DFT results

* Ta6AgPd3 (Amm2), using the Ta6AgAu3 cell parameters: HSEsol+SOC theoretical band gap 0.00 eV